Compound	System	Theory	Remark	Result
gaseous Rh(acac)(C4H6)⁺	doublet, cation of: (acetylacetonato)(butadiene)rhodium	ωB97X-D3(BJ)	-	zero-point energy 5.544 eV
gaseous RuMe(CO)⁻	triplet, anion of: carbonyl(methyl)ruthenium	ωB97X-D3(BJ)	a ground state's spin is unsure	zero-point energy 1.108 eV; highest harmonic wavenumber 3008 cm-1
gaseous Cr(PF3)	name: (trifluorophosphine)chromium	ωB97X-D3(BJ)	-	zero-point energy 0.252 eV; lowest harmonic wavenumber 32 cm-1; highest harmonic wavenumber 898 cm-1
gaseous AsI⁻	doublet, anion of: arsenic monoiodide	ωB97X-D3(BJ)	-	zero-point energy 0.014 eV; harmonic wavenumber 221 cm-1
gaseous SnCl2(NEtMe)⁺	singlet, cation of: dichloro(ethylmethylamido)tin	ωB97X-D3(BJ)	the ion is at best metastable	zero-point energy 3.109 eV
gaseous pyrrolidine⁺	doublet, cation of: pyrrolidine	ωB97X-D3(BJ)	-	zero-point energy 3.505 eV
gaseous Zr(SMe)4	name: tetrakis(methanethiolato)zirconium	ωB97X-D3(BJ)	-	zero-point energy 4.277 eV
gaseous CHI3⁻	doublet, anion of: triiodomethane	ωB97X-D3(BJ)	-	zero-point energy 0.406 eV; lowest harmonic wavenumber 36 cm-1; highest harmonic wavenumber 3180 cm-1
gaseous BHCl⁻	singlet, anion of: chlorohydridoboron	ωB97X-D3(BJ)	-	zero-point energy 0.233 eV
gaseous MnBr(CO)5⁻	doublet, anion of: bromopentacarbonylmanganese	ωB97X-D3(BJ)	-	zero-point energy 1.161 eV
gaseous Ir(acac)	name: (acetylacetonato)iridium	ωB97X-D3(BJ)	-	zero-point energy 3.106 eV
gaseous CoFCl2⁻	quartet, anion of: dichlorofluorocobalt	ωB97X-D3(BJ)	-	zero-point energy 0.096 eV
gaseous Hf(MeCp)2Me	name: methylbis(methylcyclopentadienyl)hafnium	ωB97X-D3(BJ)	-	zero-point energy 7.068 eV
gaseous MoO2(OMe)⁻	singlet, anion of: methoxodioxomolybdenum	ωB97X-D3(BJ)	-	zero-point energy 1.274 eV; lowest harmonic wavenumber 64 cm-1; highest harmonic wavenumber 3048 cm-1
gaseous ZrF3(NMe2)	name: (dimethylamido)trifluorozirconium	ωB97X-D3(BJ)	-	zero-point energy 2.397 eV
gaseous P(NMe2)2⁻	singlet, anion of: bis(dimethylamido)phosphorus	ωB97X-D3(BJ)	-	zero-point energy 4.452 eV
gaseous TeCl(OEt)⁺	doublet, cation of: chloro(ethoxo)tellurium	ωB97X-D3(BJ)	-	zero-point energy 1.960 eV
gaseous MoF4⁺	doublet, cation of: molybdenum tetrafluoride	ωB97X-D3(BJ)	-	zero-point energy 0.257 eV; lowest harmonic wavenumber 131 cm-1; highest harmonic wavenumber 850 cm-1
gaseous AlMe2I⁺	doublet, cation of: iododimethylaluminium	ωB97X-D3(BJ)	-	zero-point energy 1.966 eV
gaseous RuCpMe(CO)2	name: dicarbonyl(cyclopentadienyl)(methyl)ruthenium	ωB97X-D3(BJ)	-	zero-point energy 3.819 eV
gaseous InH2(OEt)⁻	doublet, anion of: ethoxodihydridoindium	ωB97X-D3(BJ)	-	zero-point energy 2.159 eV
gaseous WH4	name: tungsten tetrahydride	ωB97X-D3(BJ)	-	zero-point energy 0.694 eV; lowest harmonic wavenumber 589 cm-1; highest harmonic wavenumber 2049 cm-1
gaseous HfMe3⁻	singlet, anion of: trimethylhafnium	ωB97X-D3(BJ)	-	zero-point energy 2.674 eV
gaseous InCl(OH)⁺	singlet, cation of: chloro(hydroxo)indium	ωB97X-D3(BJ)	-	zero-point energy 0.380 eV
gaseous ZrF4(NH3)⁺	doublet, in loosely held pieces, cation of: amminetetrafluorozirconium	ωB97X-D3(BJ)	-	zero-point energy 1.151 eV
gaseous CH2=CMeCOOMe	name: methyl methacrylate	ωB97X-D3(BJ)	-	zero-point energy 3.386 eV
gaseous Rh(hfac)⁻	doublet, anion of: (hexafluoroacetylacetonato)rhodium	ωB97X-D3(BJ)	-	zero-point energy 1.765 eV
gaseous InCl2(Me-amd)⁺	doublet, cation of: dichloro(N,N'-dimethylacetamidinato)indium	ωB97X-D3(BJ)	-	zero-point energy 3.608 eV
gaseous In(Me-amd)⁺	doublet, cation of: (N,N'-dimethylacetamidinato)indium	ωB97X-D3(BJ)	-	zero-point energy 3.524 eV
gaseous As(NMe2)2⁺	singlet, cation of: bis(dimethylamido)arsenic	ωB97X-D3(BJ)	-	zero-point energy 4.569 eV
gaseous SrBr2⁻	doublet, anion of: strontium dibromide	ωB97X-D3(BJ)	-	zero-point energy 0.027 eV
gaseous SiMe3(OH)⁺	doublet, cation of: hydroxytrimethylsilane	ωB97X-D3(BJ)	-	zero-point energy 3.341 eV